We ran r²SCAN on an O atom (neighbours Zn at 1.93 Å (which has 4 O), Zn at 2.09 Å (4 O), In at 2.18 Å (4 O), In at 2.23 Å (6 O); 3.15 Å from the defect) at an O vacancy (charge 0; the missing O was bonded to 2 In and 1 Ga; nearest metals In at 1.7 Å, In at 1.8 Å, Ga at 2.4 Å, Ga at 3.5 Å and In at 3.7 Å) in InGaZnO4 (amorphous, quench rate = 270 K/ps) (remark: not checked against measurements; a learned potential made the glass; includes a lasting rearrangement of the glass; with the core hole its sign may differ) and found that its O 1s BE shift (initial state only) vs. mean O BE of the defect-free film is 0.20 eV and its change in the atom's initial-state O 1s binding energy on introducing the defect is 0.55 eV.